Calculations on LaYIr2AlGa2 in Cm (1 + 1 superlattice) with DFT-PBEsol yield a ΔE_f of -0.75 eV/atom. With DFT-PBEsol, we obtain for Zn2Cd2S2SeTe in #81 (superlattice period 2 + 2) a ΔE_f of -0.57 eV/atom. With DFT (LDA), we obtain for Zr2Fe in #139 an average DOS within approximately ±0.4 eV of the Fermi level of 1.164 states/eV per atom, a spin polarization around the Fermi energy of 0.24 %, a maximum atom-resolved spin moment of 0.365 μ_B, a magnetocrystalline anisotropy energy (positive for an easy axis) of 0.015 meV atom⁻¹, a MCA energy density (+ easy axis, − easy plane) of 0.142 MJ/m³ and a local orbital moment on the most magnetic species of 0.015 μ_B. Calculations on Cd4SSeTe2 in I-4 with DFT-r2SCAN yield an average volume per atom of 30.9 Å³ per atom.